Computed values

Compound & Symmetry & Functional & Remark & Log moment slope with log volume & Hydrostatic bulk modulus [GPa] \\
\hline
terbium iron silicide (Tb$_2$FeSi$_2$) & C2/m & r²SCAN & 4f moments left out & 0.97 & 91.8 \\
MnTi2S6 & P-3m1 & r²SCAN+rVV10 & - & 0.30 & 31.3 \\
zinc rhodium tin sulfide (ZnRhSnS$_4$) & Imma & r²SCAN & - & 3.67 & 84.9 \\
intermetallic MgHf$_3$Co$_8$ & P3m1 & r²SCAN & - & 1.38 & 158 \\
vanadium-gallium (V$_3$Ga) & P4/mmm & r²SCAN & - & 4.20 & 129 \\
iron hafnium telluride (FeHf$_8$Te$_6$) & Pmmn & r²SCAN & - & 3.06 & 64.9 \\
silver chromium rhodium sulfide (Ag$_2$Cr$_2$RhS$_6$) & C2/m & r²SCAN & - & 0.47 & 51.8 \\
scandium zirconium silicide (ScZr$_2$Si$_2$) & P4/mbm & r²SCAN & - & 0.87 & 125 \\
intermetallic Rh$_2$IrPt$_9$ & P4/mmm & r²SCAN & - & 19.4 & 274 \\
intermetallic Co$_4$Zn & I4/m & r²SCAN & - & 0.46 & 185 \\
intermetallic Sc$_5$Co$_2$Sn & I4/mcm & r²SCAN & - & 2.17 & 73.4 \\
strontium iron palladium arsenide (SrFePdAs$_2$) & I-4m2 & r²SCAN & - & 0.40 & 59.1 \\
intermetallic Sc$_3$CoGa$_3$ & C2/m & r²SCAN & - & 2.60 & 87.6 \\
intermetallic VMnRhIr & Pmmm & r²SCAN & - & 1.65 & 207 \\
titanium iridium germanide (TiIrGe) & Ima2 & r²SCAN & - & 2.75 & 205 \\
intermetallic Zr$_5$Mn$_4$Zn & P4/mmm & r²SCAN & - & 0.78 & 88.4 \\